Computed values

1. Co₂NiAl in P4/mmm, -2% [110] uniaxial strain: HSE03 (remark: without LO-TO splitting) highest optical phonon frequency at Γ 348 cm^-1
2. Sr₂CuZn in R3m, at the lattice parameters of Ba₂CuZn: r²SCAN+D3(BJ) (remark: without LO-TO splitting) highest optical phonon frequency at Γ 141 cm^-1
3. Cu₃AsSe₃S in R3m, at a pressure of 4 GPa: DFT (LDA) electronic density of states near the Fermi level (within about 0.2 eV) 0.325 states/eV per atom
4. RbVTe₃ in C222₁: DFT-PBEsol Debye temperature from elastic wave velocities 145.1 K
5. Sr₂CuAuO₄ in P4/mmm: MACE-MPA-0 (machine-learned potential) bulk modulus B 74 GPa
6. WMoRu₅Cu in Amm2: SevenNet-0 (machine-learned potential) bulk modulus B 279 GPa
7. Mg₂BeS₃ in Cc, +3% shear deformation between [010] and [001]: DFT-PBEsol calculated min. direct gap 3.415 eV
8. YPtP in P-6m2: MS0 cell volume per atom 18.9 Å³ per atom
9. LiHfNO in Pmmn: DFT-HSE06 calculated min. direct gap 3.144 eV
10. cubic BAs in F4̄3m, +2.25% shear deformation between [110] and [001]: DFT-PBEsol total energy per atom referenced to zero strain 3.213 meV atom⁻¹, shear stress 3.376 GPa
11. PbZrO₃ in R3̄, at the lattice parameters of CaZrO₃: DFT-HSE06 calculated bandgap 3.82 eV
12. ReB2-type RuB2 in P63/mmc: DFT (LDA) electronic density of states near the Fermi level (within about 0.2 eV) 0.354 states/eV per atom